{"formula": "SiO2 in non-crystalline form", "case": "reaction Si-O + NH3 → Si-NH2 + H-O of one molecule with one Si-O bond, at one 1.61 Å bond picked as typical, with the attacked Si bonded to 4 O, and the leaving O to 2 Si at an angle of 158° to the bond", "xc": "r2SCAN on r2SCAN+rVV10 geometries", "remark": "barely checked against measurements; a learned potential made the glass; probably about 0.2 eV too low, to judge by coupled cluster on molecules", "energy of the transition state with respect to the separated reactants (free molecule and glass) [eV]": 1.93}
{"formula": "TiO2/HfO2 superlattice (rutile phase, (001) stacking)", "case": "7 and 1 cation planes in turn, stress-free, space group Pmna, the ideal rutile cell's axes a ≤ b", "xc": "PBEsol on r2SCAN+rVV10 geometries", "remark": "not checked against measurements", "average a-axis dynamical effective charge of oxygen [e]": -3.00, "average Born dynamical charge of O along b [e]": -3.00, "average Born effective charge of O along the c axis [e]": -3.65}
{"formula": "P21/c monoclinic phase of HfO2 with Ba dopants at 9.38% of cation sites and charge-neutralizing O vacancies at 4.69% of sites", "case": "stress-free, one quasi-random Hf29Ba3O61 cell", "xc": "r2SCAN+rVV10", "CN_eff(Ba)": 6.2, "mean bond distance of Ba to its bonded neighbours [Å]": 2.564, "CN_eff(Hf)": 6.3, "mean bond distance of Hf to its bonded neighbours [Å]": 2.118, "CN_eff(O)": 3.2, "mean bond distance of O to its bonded neighbours [Å]": 2.122}
{"formula": "wurtzite AlN", "sg": "P63mc", "case": "In on Al's site, charge 0, atom: Al with 4 N at 1.89 to 1.92 Å, 5.0 Å from the defect", "xc": "HSE06 ΔSCF on r2SCAN geometries", "remark": "such values missed their lab check, which had only other elements", "ΔE_B(Al 2p) relative to the perfect crystal [eV]": 0.09}
{"formula": "RhSi", "sg": "P213", "case": "Rh on Si's site", "xc": "PBEsol + dilute-defect thermodynamics with r2SCAN vibrations", "remark": "not checked against measurements", "base-10 logarithm of the equilibrium number of defects per lattice site at 400 °C in the stoichiometric compound": -13.5, "log10 c_eq (per lattice site) at 400 °C, Rh-rich by 0.2 at.%": -2.7, "log10 c_eq (per lattice site) at 400 °C, Si-rich by 0.2 at.%": -27.1}
{"formula": "SiHF3_ad → SiF3_ad + H_ad on IrSi (011) (Si-terminated, axes b < a < c)", "xc": "optB88-vdW//rev-vdW-DF2", "remark": "the same calculation in rev-vdW-DF2 missed its lab check", "energy barrier for the surface reaction from the adsorbed initial state [eV]": 0.12, "E_TS − E(gas-phase reactant) [eV]": -0.19}
{"formula": "TaC", "sg": "Fm-3m", "case": "Ge on Ta's site, rich limits set by the pure elements or spontaneous vacancies, ignoring other compounds", "xc": "PBEsol on r2SCAN geometries", "remark": "not checked against measurements", "defect formation energy of dissolved Ge, Ta-rich chemical potentials, bulk Ge reference [eV]": 3.61, "defect formation energy of dissolved Ge, C-rich chemical potentials, bulk Ge reference [eV]": 3.18}
{"formula": "adsorbate-free Co (0001) facet", "case": "Si atom (in SiH3; bonded to 3 H, and to 3 Co of the surface) of reacted SiH4 (split into SiH3 (on Co) and H (on Co)), coverage 1.19 per nm²", "xc": "PBEsol ΔSCF on r2SCAN+rVV10 geometries", "remark": "its lab check passed, but had no case like this; other products may be lower", "Si 2p3/2 core-level binding energy relative to E_F (calibrated against one experimental peak) [eV]": 99.76}
{"formula": "gas-phase dissociation Ni(MeCp)(allyl)⁻ → Ni(MeCp) + allyl⁻", "xc": "ωB97M-V//ωB97X-D3(BJ)", "remark": "not checked against measurements", "dissociation energy at 0 K [eV]": 2.86}
{"formula": "AlHCl* dissociation to AlH* + Cl* on the RhAl(110) surface exposing both Al and Rh", "xc": "rev-vdW-DF2", "remark": "this method puts whole depositions too far uphill; a bond is so stretched that an adsorbate may be little more than its pieces", "reaction energy E_rxn, non-interacting separate adsorbates [eV]": 0.67}
{"formula": "gaseous pivalic acid (tBuCOOH)", "case": "C atom (bonded to 3 H and C; one of 3 alike), isolated molecule", "xc": "RPBE ΔSCF on r2SCAN+rVV10 geometries", "vacuum-referenced C 1s core-level binding energy calibrated against one experimental peak [eV]": 290.63, "shift in C 1s core ionisation energy relative to carbon attached to 4 H in CH4 gas [eV]": -0.21}
{"formula": "Ru(0001) with adsorbed cyclo-CCCH2CH2CCCHCH", "xc": "rev-vdW-DF2", "remark": "this method missed its lab check", "E_form using CH4 gas and H2 gas as references [eV]": 7.41}
{"formula": "Ge(111) surface with each topmost Ge atom bonded to one Cl atom", "case": "etch step (*Ge)3GeCl + H2O(g) → (*Ge)3Ge(OH) + HCl(g) (H2O replacing Cl), 1.25 nm² cell", "xc": "transition-state theory on HSE06-D3(BJ)//r2SCAN+rVV10", "remark": "r2SCAN+rVV10 missed its lab check on barriers", "decadic logarithm of the barrier-crossing frequency per vacant site in s⁻¹ from the gas at 1 Torr and 25 °C": -12.3, "decadic logarithm of the barrier-crossing frequency per vacant site in s⁻¹ from the gas at 1 Torr and 250 °C": -6.4, "decadic logarithm of the barrier-crossing frequency per vacant site in s⁻¹ from the gas at 1 Torr and 600 °C": -3.2, "log10(k/s⁻¹) for barrier crossing from the adsorbed state at 25 °C": -5.9}
{"formula": "hole-induced peroxide defect (self-trapped holes, net charge +2) in amorphous In-Ga-Zn oxide of atomic ratio In:Ga:Zn = 2:1:3", "case": "on atoms within a few Å of an O site at the top of the valence band, originally bonded to Ga at 1.98 Å, Zn at 2.02 Å, In at 2.22 Å, In at 2.30 Å", "xc": "HISS", "remark": "a learned potential made the glass; not checked against measurements, and a related check on crystals missed; one site in one model", "(2+/0) charge transition level below the CBM [eV]": 2.20, "(2+/0) charge transition level above the VBM [eV]": 0.96}
{"formula": "an isolated pair of neutral Ne and Ru atoms", "case": "lowest electronic state found, relative to the separate atoms", "xc": "scalar-relativistic MP2", "remark": "not checked against measurements", "interaction energy ΔE_int at 0.25 Å [eV]": 5123.9, "interaction energy ΔE_int at 0.3 Å [eV]": 3333.9, "interaction energy ΔE_int at 0.35 Å [eV]": 2281.1, "interaction energy ΔE_int at 0.4 Å [eV]": 1629.0, "interaction energy ΔE_int at 0.45 Å [eV]": 1194.6, "interaction energy ΔE_int at 0.5 Å [eV]": 877.8}
{"formula": "gas-phase bond fission of SiH2FI yielding SiHFI + H", "xc": "ωB97M-V//ωB97X-D3(BJ)", "remark": "not checked against measurements", "bond strength (BDE, 0 K) [eV]": 3.89}
{"formula": "indium gallium zinc oxide (ZnInGaO4)", "sg": "R3m", "case": "Er_Zn, ordered model, charge +1", "xc": "HSE06", "remark": "its small supercell probably lowers the symmetry", "distance between Er and its 3 nearest O neighbours [Å]": 2.11, "Er–O bond-stretching stiffness for each of the 3 O atoms closest to Er [eV/Å²]": 10.8, "d(Er–O) for the 4th nearest O atom [Å]": 2.11, "spring constant along the line from erbium to the 4th closest oxygen atom [eV/Å²]": 9.7, "d(Er–O) for the 5th nearest O atom [Å]": 2.38, "spring constant along the line from erbium to the 5th closest oxygen atom [eV/Å²]": 1.3}
{"formula": "one rhodium atom replacing silicon in the outermost plane of the silicon-terminated (111) face of TiSi2 in the C54 structure", "case": "axes a < b < c", "xc": "BEEF-vdW on rescaled rev-vdW-DF2 geometries", "remark": "the same calculation in rev-vdW-DF2 missed its lab check on pure metals; the clean surface is partly reconstructed", "substitution energy of Rh for Si relative to bulk Rh and bulk Si [eV]": 0.25, "energy change on moving the impurity to this site from an equivalent site 4.4 Å below the surface [eV]": -0.28}
{"formula": "intrinsic stacking fault on (1 1 1) with displacement vector 1/6[1 1 -2] in fcc Cu", "xc": "PBEsol + Landauer transport", "remark": "the same calculation in r2SCAN missed its lab check", "area-normalized resistance [fΩ m²]": 0.0557, "⟨R⟩, average electron reflection probability [%]": 5.86, "conductance per area from the Landauer formula [×10¹⁵ S/m²]": 1.051}
{"formula": "TiBr_ads + H_ads -> Ti_ads + HBr_ads on Al3Ti(110) (Al-terminated)", "xc": "RPBE//rev-vdW-DF2", "remark": "this method puts whole depositions too far uphill; the program warned about an electronic state", "reaction energy E_rxn, non-interacting separate adsorbates [eV]": 2.22}
{"formula": "aluminum (Al)", "sg": "Fm-3m", "case": "La on Al's site at the intrinsic stacking fault on (111), relative to its site in the bulk", "xc": "PBEsol on rescaled r2SCAN geometries (VASP)", "remark": "not checked against measurements", "segregation energy in a hexagonally stacked layer 1.2 Å from the fault centre [eV]": -0.417, "E_site at d = 3.5 Å from the fault center (cubic layer) [eV]": -0.200}
{"formula": "gas-phase reaction Al(EtCp)I2 → AlHI2 + cyclo[C(CHCH3)CHCHCHCH]", "xc": "optB88-vdW//PBE0-D3(BJ)", "remark": "the same calculation in ωB97M-V missed its lab check on main-group barriers; the saddle lies below the separated products; a bond opens before this saddle, over an unknown barrier", "enthalpy of activation at 298 K for a single step [kJ mol⁻¹]": 141.4}
{"formula": "clean (001) surface of silicon with 2×1 periodicity", "case": "reaction SiH3CH3(g) → SiH2CH3* + H* (dissociative adsorption) at neighbouring atoms of two dimers in one row (bare Ge and bare Ge), 2.36 nm² cell", "xc": "transition-state theory on RPBE//r2SCAN+rVV10", "remark": "r2SCAN+rVV10 missed its lab check on barriers; a state with two lone dangling bonds may have a lower, spin-polarized form", "log10 of the number of barrier crossings per second per free site from the gas at 1 Torr, 400 °C": -3.8, "log10 of the number of barrier crossings per second per free site from the gas at 1 Torr, 600 °C": -2.4, "log10 of the number of barrier crossings per second per free site from the gas at 1 Torr, 800 °C": -1.5, "log10 of the number of barrier crossings per second per free site from the gas at 1 Torr, 1000 °C": -0.9}
{"formula": "previously adsorbate-free (110) face of InP loaded with 6.1 HF per square nanometer", "case": "1.47 nm² cell", "xc": "r2SCAN+rVV10", "q_In from Bader analysis before modification, averaged over surface In that will bond to 2 added F [e]": 0.87, "mean atoms-in-molecules (AIM) Bader charge after the modification for surface In having 2 added F in its coordination shell [e]": 1.40, "avg. In-P back bond length, surface before modification, intact bonds, surface In with 2 added F [Å]": 2.512, "d_bb(In–P), mean over intact back bonds, after modification, surface In bonded to 2 added F [Å]": 2.581}
{"formula": "clean (111) surface of copper in comparison with amorphous SiO2 bearing 4.1 OH per square nanometer", "case": "initial uptake of HfCl4 after the inhibitor pyrrole (100 Pa; a layer with a one-molecule gap in each cell wherever it stays), precursor at 10 Pa", "xc": "transition-state theory on r2SCAN+rVV10 (no better than guessing on published processes)", "remark": "this method missed its lab check on sticking probabilities; first steps on ideal surfaces, not a film's selectivity; one patch of a glass that a learned potential made; the limits are for a further step that takes 1 s or no time; the slab has a lower form; this approach missed its lab check on selectivity; uptake on Cu(111) is rough; uptake on SiO2 is rough", "lower bound on the base-10 logarithm of the uptake rate on Cu(111) relative to SiO2 at 350 °C": -2.3, "upper limit of log10 of the uptake rate on Cu(111) over that on SiO2 at 350 °C": 0.0}
{"formula": "otherwise Cl-passivated Si(001)-(2 × 1) surface", "case": "reaction Si(SiH3)4(g) → Si(SiH3)3* + SiH3* (dissociative adsorption) at the two atoms of one dimer (bare Si and bare Si), 2.36 nm² cell", "xc": "transition-state theory on rev-vdW-DF2//r2SCAN+rVV10", "remark": "r2SCAN+rVV10 missed its lab check on barriers", "log10(k/s⁻¹) from the adsorbed state at 400 °C": 5.2, "log10(k/s⁻¹) from the adsorbed state at 600 °C": 7.0, "log10(k/s⁻¹) from the adsorbed state at 800 °C": 8.2, "log10(k/s⁻¹) from the adsorbed state at 1000 °C": 9.0}
{"formula": "cobalt disilicide (CoSi2)", "sg": "Fm-3m", "case": "Si on Co's site paired with one Co vacancy", "xc": "PBEsol", "remark": "the same calculation in r2SCAN missed its lab check on diffusion in compounds", "effective E_f of the defect in stoichiometric material at 300 °C [eV]": 1.38}
{"formula": "bare (110) face of tungsten", "case": "MoOF4 adsorbed on a full inhibitor layer of (dimethylamino)trimethylsilane (bound by SiMe3(NMe2) → SiC5H14N* + ½ H2; 2.0 per nm²), 1.48 nm² cell", "xc": "optB88-vdW//r2SCAN+rVV10", "remark": "not checked against measurements", "E_ads of the molecule (negative = bound) [eV]": -1.66}
{"formula": "Si-terminated (112) slab of tetragonal MoSi2 with Ru substituted at one Si site 2.5 Å below the surface", "xc": "BEEF-vdW on rescaled rev-vdW-DF2 geometries", "remark": "the same calculation in rev-vdW-DF2 missed its lab check on pure metals", "substitution energy of Ru for Si relative to bulk Ru and bulk Si [eV]": 2.00, "energy change on moving the impurity to this site from an equivalent site 4.4 Å below the surface [eV]": -0.52}
{"formula": "an O vacancy holding one H in amorphous Ga-Zn oxide (Ga:Zn = 1:1)", "case": "charge +1, with H bonded to Ga at 1.66 Å, Ga at 1.92 Å, Zn at 2.21 Å, and 2.39 Å from the nearest O", "xc": "r2SCAN", "remark": "a learned potential made the glass; this method's wavenumbers just missed their lab check", "highest-frequency H vibrational mode (harmonic) [cm-1]": 1638, "Q_B(H) [e]": -0.48}
{"formula": "complexation reaction [SiF4(H2O)2] + F⁻ ⇌ [SiF5(H2O)]⁻ + H2O in aqueous solution", "xc": "ωB97M-V/SMD//B3LYP-D4 with no outer waters", "remark": "this method missed its lab check; the method's mean absolute error on like measurements is 8.1 log units", "log10 of the stability constant at 25 °C": 21.8, "standard free energy of reaction (ΔG°_r, 25 °C) [kJ mol⁻¹]": -124.5}
{"formula": "isolated system of one neutral phosphorus atom and one neutral argon atom", "case": "lowest electronic state found, spin-unrestricted", "xc": "scalar-relativistic r2SCAN", "⟨S²⟩ at 0.45 Å": 0.75, "⟨S²⟩ at 0.5 Å": 0.75, "⟨S²⟩ at 0.6 Å": 0.75, "⟨S²⟩ at 0.7 Å": 0.75, "⟨S²⟩ at 0.8 Å": 3.76, "⟨S²⟩ at 0.9 Å": 3.77}